When Tb2Te4O11 in C2/c is calculated with DFT (r2SCAN), the average QTAIM charge of Tb is 2.29 e, the average QTAIM charge of Te is 2.36 e and the average QTAIM charge of O is -1.27 e.